crystal & system & functional & remark & ⁶¹Ni anisotropic hyperfine coupling (A_∥ − A_iso)/2 [MHz] \\
\hline
diamond (carbon) & Ni_C defect, charge 0, spin 1, about C3v symmetry, nucleus: Ni with 4 C at 1.76 to 1.77 Å, part of the defect and with the most spin & DD-PBE0 on HSE06 geometries & transition-metal guests' couplings missed their lab check; the orbital term is left out, and may be large & 40.3 \\
wurtzite aluminum nitride & Ni_Al defect, charge -2, spin 1/2, about Cs symmetry, nucleus: Ni with 4 N at 2.06 to 2.18 Å, part of the defect and with the most spin & DD-PBE0 on HSE06 geometries & transition-metal guests' couplings missed their lab check; the orbital term is left out, and may be large & -80.1 \\